formula  symmetry  case  functional  remark  result
triclinic V<sub>2</sub>CuF<sub>12</sub>  P-1  two-dimensional structure, 2-layer stack  rVV10  -  magnetic moment 0.07 μB per atom
ScCo  Pm-3m  -  r²SCAN+rVV10  doubtful: the moment doesn't fit the electron count, so bands are partly filled on this k-mesh  highest spin magnetic moment among all atomic sites 1.020 μB
orthorhombic B<sub>2</sub>NP (100)  Pmn2<sub>1</sub>  10.0 Å thin film  HISS  -  EA 3.61 eV
orthorhombic PtSiS  Pca2<sub>1</sub>  -  r2SCAN  -  bulk modulus K 156 GPa